According to HSE, NaBaIrH6 (space group #216) has a calculated widest DOS gap near the Fermi level E_F of 4.551 eV and a calculated gap between the highest occupied and lowest unoccupied levels of 4.551 eV.